1. Ta3Ir2Be7 in R-3m, rhombohedral: PBE formation energy -0.26 eV per atom